r2SCAN+rVV10 predicts that a MgCN2 (11-20)/trigonal SiO2 (10-10) junction, lattice match 2 has a work of separation of 1.30 J/m^2, a shortest interatomic distance across the interface of 1.72 Å and an interface dipole Δ of -2.04 eV.
r2SCAN+rVV10 with HSE06 band edges predicts that the YAg (110)/TiPtGe (110) contact (remark: this method failed a lab check: a barrier's change between two metals on one substrate) has a ΦBn of 0.985 eV and a ΦBp of 0.519 eV.
r2SCAN+rVV10 predicts that WSe2 monolayer in contact with TaC (100) has a work per unit area to rigidly separate the interface of 0.574 J/m^2, a vertical distance between the monolayer and the surface of 3.16 Å, a WF of the contact of 3.63 eV and a sheet-induced vacuum level shift of 0.205 eV.
DFT-r2SCAN gives Ti3Lu/amorphous HfO2 (remark: a learned potential made the glass) a Φm,vac (separated metal slab) of 3.26 eV and an unrelaxed Wad of 4.25 J/m^2.
r2SCAN+rVV10 predicts that Fm-3m SrS(100) on R-3c InF3(11-20) has a work of separation of 0.795 J/m^2, a shortest interatomic distance across the interface of 2.36 Å and an interface dipole Δ of -1.76 eV.
r2SCAN+rVV10 with HSE06 band edges predicts that AlSb (110) covered by Bi2O2Te (103) has a valence-band offset (film minus the substrate) of -0.0934 eV and a conduction-band offset (film minus the substrate) of -1.45 eV.
r2SCAN+rVV10 with HSE06 band edges predicts that the LaH2 (110)/GaSe (0001) [P63/mmc] contact (remark: this method failed a lab check: a barrier's change between two metals on one substrate) has a ΦBn of 0.119 eV and a ΦBp of 1.67 eV.
r2SCAN+rVV10 with HSE06 band edges predicts that SrTiO3 (100) covered by ZnTe (100) has a valence-band offset (film minus the substrate) of 2.06 eV and a conduction-band offset (film minus the substrate) of 0.763 eV.
r2SCAN+rVV10 with HSE06 band edges gives the NiS (11-20)/MgF2 (100) contact, lattice match 2 (remark: this method failed a lab check: a barrier's change between two metals on one substrate) a ΦBn of 3.51 eV and a ΦBp of 6.12 eV.
In the lab, Pt on CdSe shows a Schottky barrier for electrons of 0.37 eV (300 K, n-type, highest reported value). r2SCAN+rVV10 with HSE06 band edges predicts that the Pt (100)/cubic CdSe (100) contact (remark: this method failed a lab check: a barrier's change between two metals on one substrate) has a ΦBn of 0.505 eV and a ΦBp of 0.885 eV.
r2SCAN+rVV10 gives a ScPd3 (100)/InGaN2 (100) [wurtzite (11-20)] junction (remark: this method failed a lab check: work of separation) a work of separation of 3.39 J/m^2.
r2SCAN+rVV10 gives an In (001)/Cu3PSe4 (110) junction a shortest interatomic distance across the interface of 2.63 Å and an interface dipole Δ of -0.258 eV.